Compound  Space group  Functional  Remark  Energy relative to the composition-weighted average of BaPtGaSnGe and BaPtGaPbGe in their Aem2 forms [meV/atom]
Ba2Pt2Ga2SnPbGe2  C2  LAK  doubtful: it includes the strain energy of another functional's geometry  4.668